Computed values

PBEsol run on Zr3PtPdNiAl3 [P-62c] finished: formation energy per atom = -0.84 eV per atom
PBEsol run on Ta2VFe3 [R-3m], 120° magnetic order (remark: doubtful) finished: density of electronic states g(E) within roughly 0.2 eV on either side of the Fermi level = 1.452 states/eV per atom, energy relative to the FM-initialized state = 8.912 meV per Fe atom
SCAN+rVV10 run on Pd7Al [I4/mmm], +1.6% biaxial strain in the (001) plane finished: density of electronic states g(E) within roughly 0.2 eV on either side of the Fermi level = 1.084 states/eV per atom
SevenNet-l3i5 (machine-learned potential) run on Zr3Fe2Cu [P4/mmm] finished: elastic tensor component C44 = 23.13 GPa, Poisson's ratio νH in the Hill approximation = 0.401, polycrystalline longitudinal sound velocity = 4.766 km/s, vt (polycrystal) = 1.940 km/s, elastic Debye temperature θD = 255.5 K
PET-OMat-S (machine-learned potential) run on FePt2Ga [P4/mmm] finished: GH = 57.46 GPa, VRH-averaged elastic modulus E = 151.2 GPa, elastic tensor component C11 = 178.5 GPa, elastic tensor component C12 = 101.3 GPa, elastic tensor component C13 = 117.3 GPa, elastic tensor component C33 = 210.6 GPa
LAK run on Ti4SiC5 [R3m] finished: density of electronic states g(E) within roughly 0.2 eV on either side of the Fermi level = 0.577 states/eV per atom
PBEsol run on ZnLuAlSe4 [I-4], at 1 GPa finished: median optical excitation energy = 4.673 eV
r²SCAN+D3(BJ) run on C10H5ClO3 [P-1], at 4 GPa finished: electron effective mass = 2.88 mₑ
vdW-DF-C09 run on LaCoSi2 [Cmcm] finished: calculated electronic band gap = 0.00 eV
r2SCAN run on Ag2SiS3 [Cmc21] finished: electron effective mass = 0.24 mₑ
LDA run on Nb7Ni [Im-3m] finished: density of electronic states g(E) within roughly 0.2 eV on either side of the Fermi level = 0.912 states/eV per atom
HSE06+BSE run on C4H11NO2Te [Pmn21], at 6 GPa finished: index of refraction n at a wavelength of 589 nm accounting for electron-hole attraction = 2.021